formula, case, functional, remark, Bader charge of Ni (ground state) [e], "Bader charge of Ni (with the core hole, counting its charge) [e]"
clean NiAl(110), "surface Ni atom (bonded to 6 Al and 4 Ni, and to Ta of the adsorbate; 0.1 Å below the adsorbate-free surface's top heavy atom) beside intact adsorbed TaF5, 1.08 nm⁻² coverage", r2SCAN on r2SCAN+rVV10 geometries, -, -2.02, -1.32
"bare NiSi(010), in the setting Pnma, whose b is the shortest axis", "surface Ni atom (bonded to H and 4 Si; 0.1 Å above the adsorbate-free surface's top heavy atom) beside intact adsorbed SiH3Cl, coverage 0.89 per nm²", r2SCAN on r2SCAN+rVV10 geometries, "the thin slab distorts; the surface is metastable, as it has a lower form; partly dissociated, with a bond stretched by over 18%; at best metastable, as a reacted form is lower", -0.38, 0.00